First-principles data

Crystal	Space group	System	Functional	Remark	Result
aluminium arsenide	F-43m	[110] tensile deformation with full transverse and shear relaxation	RPBE	-	tensile Cauchy stress σ at a strain of 1% 1.00 GPa; tensile Cauchy stress σ at a strain of 2.5% 2.44 GPa; tensile Cauchy stress σ at a strain of 5% 4.62 GPa; tensile Cauchy stress σ at a strain of 7.5% 6.54 GPa; tensile Cauchy stress σ at a strain of 10% 8.18 GPa; tensile Cauchy stress σ at a strain of 12.5% 9.58 GPa
monoclinic ZrO2(010) sandwiched between TiN(001) electrodes with an excess of 5.5 O atoms/nm²	-	added O atom (bonded to 6 Ti at 2.16 to 2.27 Å; 4.3 Å into the electrode from the electrode's outer plane) at O on N's site (4.3 Å into the electrode from the electrode's outer plane) in a stack	LAK ΔSCF on r2SCAN geometries	atoms' shifts narrowly missed their lab check; one small model of the interface; the shift's zero is unsure by a few tenths of an eV; includes this model's interface dipole	O 1s core-level binding-energy shift ΔEB from the mean peak position 3 to 5.5 Å from the metal in monoclinic ZrO2(010) with the defect absent 0.85 eV